Computed values

Crystal, Symmetry, Functional, Shear modulus (Hill average) [GPa], Young's modulus (Hill average) [GPa], Highest zone-centre vibration of the computed cell [cm⁻¹], Energy of mixing from RbVOBr4 and RbVOCl4 in the C2 structure [meV/atom], Poisson's ratio (Hill average), Longitudinal speed of sound in a polycrystal [km/s]
RbVOBr3Cl, "P1, no. 1", PBEsol, 4.64, 11.76, 1026, -0.741, 0.266, 1.988